Calculated properties

Q: What does HSE06 ΔSCF on r2SCAN+rVV10 geometries give for a surface O atom (bonded to H and Ti, and to C of the adsorbate; donating an H bond to O; 0.3 Å above the adsorbate-free surface's top heavy atom) beside intact adsorbed butanal on hydroxylated anatase TiO2(001), with 4.7 terminal OH per nm² (coverage 0.78 per nm²) (remark: the real surface's full reconstruction is left out; at best metastable, as a reacted form is lower; a bond of the surface opens)?
A: The BE(O 1s) relative to E<sub>vac</sub> of the surface prior to adsorption (single-line experimental calibration) is 539.12 eV and the O 1s binding energy shift relative to the substrate peak is 3.36 eV.

Q: What does r2SCAN ΔSCF on r2SCAN+rVV10 geometries give for an O atom (in CHCoO2; bonded to C and Co; one of 2 alike) of the adsorbed product of the step O-Co(C5H5)* + HCOOH → O-Co(O2CH)* + CpH (earlier: CoCp2 binds at O-H and loses Cp as CpH) on α-cristobalite SiO<sub>2</sub>(101) surface with 4.9 single silanol groups per nm² (0.61 nm⁻² coverage) (remark: its lab check passed, but had no case like this; the product may have lower forms)?
A: The BE(O 1s) relative to E<sub>vac</sub> of the surface prior to adsorption (single-line experimental calibration) is 538.11 eV, the O 1s binding energy shift relative to the substrate peak is 0.13 eV, the O 1s initial-state shift vs. the substrate line is 0.15 eV and the relaxation contribution to the O 1s chemical shift with respect to the substrate peak is -0.02 eV.

Task: estimate the r2SCAN ΔSCF on r2SCAN+rVV10 geometries result for an O atom (bonded to C, and to 2 Mo of the surface) of intact adsorbed HCHO on adsorbate-free Mo(110) (0.89 nm⁻² coverage).
Answer: O 1s BE (vs. E<sub>F</sub>, one-point calibration to experiment) 531.21 eV

Task: estimate the LAK ΔSCF on r2SCAN geometries result for an O atom (bonded to 3 Hf at 2.04 to 2.28 Å; 3.4 Å from the defect's centre; 5.2 Å into the amorphous HfO2 from the electrode's outer plane) at N on O's site (2.4 Å into the amorphous HfO2 from the electrode's outer plane) in a stack of amorphous HfO2 between TiN(001) electrodes (remark: atoms' shifts narrowly missed their lab check; one small model of the interface; the stack has a lower, rebuilt form; includes a wider rearrangement of the stack; the oxide's binding energies are probably too high).
Answer: O 1s core-electron binding energy (CEBE) from the Fermi level, with one-line calibration to experiment 531.32 eV

Q: What does r2SCAN ΔSCF on r2SCAN+rVV10 geometries give for a surface O atom (bonded to Ga, and to Cl of the adsorbate; 0.3 Å above the adsorbate-free surface's top heavy atom) beside reacted Cl2 (split into Cl (on O) and Cl (on Ga)) on bare β-Ga<sub>2</sub>O<sub>3</sub> (010) surface (0.73 nm⁻² coverage) (remark: its lab check passed, but had no case like this; the surface is metastable, as it has a lower form; other products may be lower; less sure, as electrons probably drifted into a level that the hole pulls down)?
A: The BE(O 1s) relative to E<sub>vac</sub> of the surface prior to adsorption (single-line experimental calibration) is 538.85 eV, the O 1s binding energy shift relative to the substrate peak is 2.50 eV and the relaxation contribution to the O 1s chemical shift with respect to the substrate peak is -0.05 eV.

Task: estimate the r2SCAN ΔSCF on r2SCAN+rVV10 geometries result for a surface O atom (bonded to H and 2 Hf; 0.1 Å above the adsorbate-free surface's top heavy atom) beside reacted H2O2 (split into HO2 (on Hf) and H (on O)) on bare m-HfO<sub>2</sub>(001) surface (0.95 nm⁻² coverage) (remark: its lab check passed, but had no case like this; the surface is metastable, as it has a lower form; other products may be lower).
Answer: BE(O 1s) relative to E<sub>vac</sub> of the surface prior to adsorption (single-line experimental calibration) 537.44 eV, O 1s binding energy shift relative to the substrate peak 1.39 eV, O 1s initial-state shift vs. the substrate line 0.38 eV and relaxation contribution to the O 1s chemical shift with respect to the substrate peak 1.01 eV

Q: What does PBEsol ΔSCF on r2SCAN+rVV10 geometries give for a surface O atom (bonded to 2 Zn, and to Sn of the adsorbate; 0.2 Å above the adsorbate-free surface's top heavy atom) beside the adsorbed product of the step O-H* + Sn(iPr)(NMe2)3 → O-Sn(iPr)(NMe2)2* + HNMe2 on hydroxylated wurtzite ZnO(0001), with 5.6 bridging OH per nm² (coverage 0.92 per nm²) (remark: its lab check passed, but had no case like this; the slab has an unscreened polarization field; the slab's own field lowers the top's lines by roughly 0.2 eV against the substrate's; the product may have lower forms)?
A: The BE(O 1s) relative to E<sub>vac</sub> of the surface prior to adsorption (single-line experimental calibration) is 532.51 eV and the O 1s binding energy shift relative to the substrate peak is -1.02 eV.

Q: What does r2SCAN ΔSCF on r2SCAN+rVV10 geometries give for an O atom (bonded to C, and to W of the surface) of intact adsorbed W(CO)6 on adsorbate-free W(110) (0.88 nm⁻² coverage) (remark: its lab check passed, but had no case like this; partly dissociated, with a bond stretched by over 18%; at best metastable, as a reacted form is lower)?
A: The O 1s BE (vs. E<sub>F</sub>, one-point calibration to experiment) is 531.02 eV.

Task: estimate the r2SCAN ΔSCF on r2SCAN+rVV10 geometries result for a surface O atom (bonded to 2 Al, and to Zr of the adsorbate; 0.1 Å above the adsorbate-free surface's top heavy atom; one of 2 alike) beside the adsorbed product of the step O-H* + O-Zr(C5H5)(NMe2)2* → (O)2Zr(C5H5)(NMe2)* + HNMe2 (earlier: ZrCp(NMe2)3 binds at O-H and loses NMe2 as HNMe2) on hydroxylated α-Al<sub>2</sub>O<sub>3</sub>(0001) surface with 15.3 bridging OH groups per nm² (0.73 nm⁻² coverage) (remark: its lab check passed, but had no case like this; the product may have lower forms).
Answer: BE(O 1s) relative to E<sub>vac</sub> of the surface prior to adsorption (single-line experimental calibration) 533.95 eV, O 1s binding energy shift relative to the substrate peak -0.29 eV, O 1s initial-state shift vs. the substrate line 0.08 eV and relaxation contribution to the O 1s chemical shift with respect to the substrate peak -0.37 eV

Q: What does PBEsol ΔSCF on r2SCAN+rVV10 geometries give for an O atom (bonded to C, and to Ga of the surface; one of 2 alike) of intact adsorbed CO2 on bare GaN(10-10) (coverage 1.01 per nm²) (remark: its lab check passed, but had no case like this)?
A: The BE(O 1s) relative to E<sub>vac</sub> of the surface prior to adsorption (single-line experimental calibration) is 536.62 eV.

Q: What does LAK ΔSCF on r2SCAN geometries give for an O atom (bonded to 3 Hf at 2.01 to 2.12 Å; 2.9 Å from the defect's centre; 3.4 Å into the monoclinic HfO2(001) from the electrode's outer plane) at N on O's site (1.7 Å into the monoclinic HfO2(001) from the electrode's outer plane) in a stack of monoclinic HfO2(001) between Ti3AlC(001) electrodes (remark: atoms' shifts narrowly missed their lab check; one small model of the interface; atoms move off their sites; the stack's own moments are left out; the oxide's binding energies are probably too high)?
A: The O 1s core-electron binding energy (CEBE) from the Fermi level, with one-line calibration to experiment is 531.12 eV.

Task: estimate the PBEsol ΔSCF on r2SCAN+rVV10 geometries result for an O atom (in a molecule with no bond to the surface; bonded to C; accepting an H bond from O) of intact adsorbed CF3COOH on silicon (100) surface (2×1) whose dimers each carry one hydrogen atom and one OH group, with all the groups on the same side of the row (0.85 nm⁻² coverage) (remark: the surface is metastable, as it has a lower form; at best metastable, as a reacted form is lower; less sure, as electrons probably drifted into a level that the hole pulls down).
Answer: BE(O 1s) relative to E<sub>vac</sub> of the surface prior to adsorption (single-line experimental calibration) 537.36 eV

Q: What does r2SCAN ΔSCF on r2SCAN+rVV10 geometries give for an O atom (in a molecule with no bond to the surface; bonded to C and Hf) of intact adsorbed Hf(MeCp)2Me(OMe) on (0001)-oriented β-Si<sub>3</sub>N<sub>4</sub> with surface concentrations of 6.0 × 10¹⁴ NH<sub>2</sub>/cm² and 6.0 × 10¹⁴ NH/cm² (0.67 nm⁻² coverage) (remark: its lab check passed, but had no case like this)?
A: The BE(O 1s) relative to E<sub>vac</sub> of the surface prior to adsorption (single-line experimental calibration) is 535.37 eV.

Task: estimate the PBEsol ΔSCF on r2SCAN+rVV10 geometries result for a surface O atom (bonded to 4 Mg, and to Si of the adsorbate; 0.3 Å above the adsorbate-free surface's top heavy atom) beside intact adsorbed SiH2I2 on pristine MgO(100) (0.71 nm⁻² coverage) (remark: its lab check passed, but had no case like this).
Answer: BE(O 1s) relative to E<sub>vac</sub> of the surface prior to adsorption (single-line experimental calibration) 535.72 eV and O 1s binding energy shift relative to the substrate peak 1.68 eV

Q: What does r2SCAN ΔSCF on r2SCAN+rVV10 geometries give for a surface O atom (bonded to H and Zr, and to Si of the adsorbate; 0.1 Å above the adsorbate-free surface's top heavy atom) beside intact adsorbed SiH2I2 on (-111)-oriented monoclinic ZrO<sub>2</sub> after surface hydroxylation (4.5 × 10¹⁴ OH/cm² in bridging sites) (0.75 nm⁻² coverage) (remark: its lab check passed, but had no case like this; at best metastable, as a reacted form is lower; a bond of the surface opens)?
A: The BE(O 1s) relative to E<sub>vac</sub> of the surface prior to adsorption (single-line experimental calibration) is 536.85 eV, the O 1s binding energy shift relative to the substrate peak is 2.19 eV, the O 1s initial-state shift vs. the substrate line is 1.06 eV and the relaxation contribution to the O 1s chemical shift with respect to the substrate peak is 1.13 eV.

Q: What does PBEsol ΔSCF on r2SCAN+rVV10 geometries give for an O atom (bonded to 2 O) of intact adsorbed O3 on bare GaAs(110) (coverage 0.74 per nm²) (remark: its lab check passed, but had no case like this; at best metastable, as a reacted form is lower; a bond of the surface opens; less sure, as electrons probably drifted into a level that the hole pulls down)?
A: The BE(O 1s) relative to E<sub>vac</sub> of the surface prior to adsorption (single-line experimental calibration) is 538.21 eV.

Q: What does r2SCAN ΔSCF on r2SCAN+rVV10 geometries give for a surface O atom (bonded to 2 H and Ge; donating an H bond to Cl, donating an H bond to O; 0.1 Å below the adsorbate-free surface's top heavy atom) beside reacted Cl2 (split into Cl (on Ge) and Cl (with no bond to the surface)) on germanium (100) surface (2×1) whose dimers each carry one hydrogen atom and one OH group, with all the groups on the same side of the row (0.78 nm⁻² coverage) (remark: other products may be lower)?
A: The BE(O 1s) relative to E<sub>vac</sub> of the surface prior to adsorption (single-line experimental calibration) is 538.22 eV.

Task: estimate the r2SCAN ΔSCF on r2SCAN+rVV10 geometries result for an O atom (bonded to 3 Ir of the surface) of the adsorbed product of the step OMe* → O* + CH3* (earlier: OMe is adsorbed alone) on adsorbate-free Ir(111) (0.98 nm⁻² coverage) (remark: the product may have lower forms).
Answer: O 1s BE (vs. E<sub>F</sub>, one-point calibration to experiment) 530.11 eV

Task: estimate the r2SCAN ΔSCF on r2SCAN+rVV10 geometries result for an O atom (in C6H17HfN2O; bonded to H and Hf; accepting 2 H bonds from O) of the adsorbed product of the step O-Hf(NEtMe)3* + H2O → O-Hf(NEtMe)2(OH)* + HNEtMe (earlier: Hf(NEtMe)4 binds at O-H and loses NEtMe as HNEtMe) on amorphous Ta<sub>2</sub>O<sub>5</sub> surface at a coverage of 4.7 OH per nm² (0.79 nm⁻² coverage) (remark: its lab check passed, but had no case like this; one small patch, and a learned potential made the glass; the surface is metastable, as it has a lower form; the product may have lower forms).
Answer: BE(O 1s) relative to E<sub>vac</sub> of the surface prior to adsorption (single-line experimental calibration) 536.16 eV, O 1s binding energy shift relative to the substrate peak 0.93 eV, O 1s initial-state shift vs. the substrate line -0.42 eV and relaxation contribution to the O 1s chemical shift with respect to the substrate peak 1.35 eV

Task: estimate the r2SCAN ΔSCF result for an O atom (bonded to 2 Hf at 2.10 to 2.29 Å and 3 Ti at 2.14 to 2.40 Å; 3.3 Å from the defect's centre; 1.5 Å outside the electrode's outer plane that the polarization points towards) at F on O's site (3.8 Å into the orthorhombic Hf0.5Zr0.5O2 from the electrode's outer plane that the polarization points towards) in a stack of TiN(111)/orthorhombic Hf<sub>0.5</sub>Zr<sub>0.5</sub>O<sub>2</sub>/TiN(111) stack with 5.6 additional O atoms per nm² (remark: atoms' shifts narrowly missed their lab check; one small model of the interface; the oxide has a head-to-head domain wall; the oxide's binding energies are probably too high).
Answer: O 1s core-electron binding energy (CEBE) from the Fermi level, with one-line calibration to experiment 532.00 eV

Q: What does PBEsol ΔSCF on r2SCAN+rVV10 geometries give for a surface O atom (bonded to H and 2 La; accepting an H bond from N; 0.1 Å above the adsorbate-free surface's top heavy atom) beside intact adsorbed aniline on hydroxylated (0001) surface of hexagonal La<sub>2</sub>O<sub>3</sub> with 10.0 OH groups per nm² (0.83 nm⁻² coverage) (remark: its lab check passed, but had no case like this; one of several forms of this termination; the surface is metastable, as it has a lower form; a bond of the surface opens; a little less sure, as it converged slowly)?
A: The BE(O 1s) relative to E<sub>vac</sub> of the surface prior to adsorption (single-line experimental calibration) is 534.57 eV.

Q: What does PBEsol ΔSCF on r2SCAN+rVV10 geometries give for an O atom (in ClMoO2; bonded to Mo) of the adsorbed product of the step MoO2Cl2 → MoO2Cl* + Cl* on bare Ag(111) (coverage 0.87 per nm²) (remark: its lab check passed, but had no case like this; the product may have lower forms)?
A: The O 1s BE (vs. E<sub>F</sub>, one-point calibration to experiment) is 530.13 eV.

Task: estimate the RPBE ΔSCF on r2SCAN+rVV10 geometries result for an O atom (bonded to H and C, and to Si of the surface) of intact adsorbed tBuOH on Si-terminated bare CoSi<sub>2</sub>(111) surface (outermost trilayer Si-Co-Si) (0.91 nm⁻² coverage) (remark: its lab check passed, but had no case like this).
Answer: O 1s BE (vs. E<sub>F</sub>, one-point calibration to experiment) 533.41 eV

Task: estimate the r2SCAN ΔSCF on r2SCAN+rVV10 geometries result for an O atom (bonded to O, and to As of the surface) of intact adsorbed O3 on pristine In<sub>0.5</sub>Ga<sub>0.5</sub>As(110) (0.69 nm⁻² coverage) (remark: its lab check passed, but had no case like this; the alloy is an ordered stand-in; at best metastable, as a reacted form is lower; less sure, as electrons probably drifted into a level that the hole pulls down).
Answer: BE(O 1s) relative to E<sub>vac</sub> of the surface prior to adsorption (single-line experimental calibration) 536.64 eV